Calculated properties

an adlayer of OH on Al/Cu-terminated θ-CuAl2(101), 1.41 nm² cell
functional: RPBE//rev-vdW-DF2
remark: not checked against measurements; the surface itself rearranges; at best metastable in rev-vdW-DF2; lies above a mixture of thinner and denser layers in rev-vdW-DF2; may be far too high, as forms that rebuild the surface were set aside
mean formation energy per adsorbate (10.7 per nm², against H2O(g) and H2(g)): -0.81 eV
mean formation energy per adsorbate (11.4 per nm², against H2O(g) and H2(g)): -0.78 eV